Co1 N5 Zr4 (I4/m), spin polarisation off
functional: DFT-r2SCAN
volume: 11.5 Å³ per atom

P1 Rh1 Y1 (I4_1md)
functional: DFT-r2SCAN
formation energy: -1.41 eV per atom

Ba4PbSeI2 (P2/m), -4.5% biaxial strain in the (001) plane
functional: DFT-r2SCAN
longest distance from Pb to its first shell of neighbours: 3.361 Å
strain normal to the (001) plane: 4.094 %

Au2 Ga1 Mg1 (P6_3/mmc), +1.5% (11-20) biaxial strain, out-of-plane dimension fixed
functional: r2SCAN+rVV10
calculated band gap: 0.00 eV

LaMnSiN (P4/nmm), -1.2% uniaxial strain along [001]
functional: DFT-HSE06
density of states within about 0.2 eV of the Fermi level: 0.284 states/eV per atom
spin polarisation near the Fermi level: -1.04 %
largest spin moment on one atom: 3.079 μB

Ga3 In5 S1 Se7 (P3m1)
functional: evGW@r2SCAN
calculated band gap: 1.68 eV

In2 Mg1 S2 Se2 (C2)
functional: MACE-MPA-0+D3(BJ) (machine-learned potential)
formation energy: -0.82 eV per atom

Ge1 O6 Si2 (C2)
functional: SevenNet-l3i5 (machine-learned potential)
volume: 13.6 Å³ per atom

Cu1 O1 Pb1 S1 (P4/nmm)
functional: MACE-MPA-0 (machine-learned potential)
remark: doubtful: it includes the strain energy of another functional's geometry
formation energy: -0.44 eV per atom

Cs2 K1 Rb1 Te6 (Cm)
functional: DFT-r2SCAN
elastic Debye temperature: 120.8 K

K1 O1 Tl1 (C2/m)
functional: evGW@r2SCAN
calculated smallest direct gap: 3.096 eV

Na2MgZrSeS3 (C2/m), C2/m order with 44% unlike pairs
functional: HSE12s
remark: doubtful: it includes the strain energy of another functional's geometry
energy relative to the Pm order: -0.130 meV/atom